Formula & Case & Method & Remark & Result \\
\hline
3C-SiC (F-43m) with Cd on 3.12% of the Si sites (1.5×10²¹ cm⁻³) & periodic array of neutral dopants, at the undoped r2SCAN lattice, no spin-orbit coupling & HSE06 on r²SCAN geometries & not checked against measurements; the valence band edge is ill-defined & calculated mean energy of the second-lowest minority-spin impurity band in the gap (above the valence band edge) 1.11 eV; calculated bottom of the second-lowest minority-spin impurity band in the gap (above the valence band edge) 0.96 eV; calculated top of the second-lowest minority-spin impurity band in the gap (above the valence band edge) 1.17 eV; filling of the second-lowest minority-spin impurity band in the gap 0.0 %; share on Cd of the second-lowest minority-spin impurity band in the gap 18 %; share on Cd's neighbors of the second-lowest minority-spin impurity band in the gap 39 % \\
3C-SiC (F-43m) with Mg on 3.12% of the Si sites (1.5×10²¹ cm⁻³) & periodic array of neutral dopants, at the undoped r2SCAN lattice, no spin-orbit coupling & DFT-r2SCAN & not checked against measurements; its carriers are neither clearly free nor bound; the valence band edge is ill-defined & calculated mean energy of the second-lowest minority-spin impurity band in the gap (above the valence band edge) 0.52 eV; calculated bottom of the second-lowest minority-spin impurity band in the gap (above the valence band edge) 0.45 eV; calculated top of the second-lowest minority-spin impurity band in the gap (above the valence band edge) 0.60 eV; filling of the second-lowest minority-spin impurity band in the gap 4 %; share on Mg of the second-lowest minority-spin impurity band in the gap 5 %; share on Mg's neighbors of the second-lowest minority-spin impurity band in the gap 43 % \\
GaN (P63mc) with Sn on 2.78% of the N sites (1.2×10²¹ cm⁻³) & periodic array of neutral dopants, at the undoped r2SCAN lattice, no spin-orbit coupling & HSE06 on r²SCAN geometries & not checked against measurements & calculated mean energy of the second-lowest minority-spin impurity band in the gap (above the valence band edge) 2.01 eV; calculated bottom of the second-lowest minority-spin impurity band in the gap (above the valence band edge) 1.78 eV; calculated top of the second-lowest minority-spin impurity band in the gap (above the valence band edge) 2.71 eV; filling of the second-lowest minority-spin impurity band in the gap 75 %; share on Sn of the second-lowest minority-spin impurity band in the gap 37 %; share on Sn's neighbors of the second-lowest minority-spin impurity band in the gap 27 % \\
hexagonal GaN (P63mc) with Sn substituting for 6.25% of the N atoms (2.7×10²¹ cm⁻³) & periodic charge-neutral doping, pristine r2SCAN lattice constants, SOC not included & DFT-r2SCAN & not checked against measurements & calculated mean energy of the second-lowest minority-spin impurity band in the gap (above the valence band edge) 1.75 eV; calculated bottom of the second-lowest minority-spin impurity band in the gap (above the valence band edge) 1.42 eV; calculated top of the second-lowest minority-spin impurity band in the gap (above the valence band edge) 3.19 eV; filling of the second-lowest minority-spin impurity band in the gap 85 %; share on Sn of the second-lowest minority-spin impurity band in the gap 34 %; share on Sn's neighbors of the second-lowest minority-spin impurity band in the gap 25 % \\
3C-SiC (space group F-43m) doped with 1.5×10²¹ cm⁻³ Be occupying 3.12% of the C sites & neutral impurities periodically arranged on sites of -42m symmetry, undoped crystal's r2SCAN cell dimensions, no spin-orbit interaction & DFT-r2SCAN & not checked against measurements; another form is close in energy, and other methods may prefer it; the valence band edge is ill-defined & calculated mean energy of the second-lowest minority-spin impurity band in the gap (above the valence band edge) 1.55 eV; calculated bottom of the second-lowest minority-spin impurity band in the gap (above the valence band edge) 1.25 eV; calculated top of the second-lowest minority-spin impurity band in the gap (above the valence band edge) 1.81 eV; filling of the second-lowest minority-spin impurity band in the gap 0.0 %; share on Be of the second-lowest minority-spin impurity band in the gap 25 %; share on Be's neighbors of the second-lowest minority-spin impurity band in the gap 33 % \\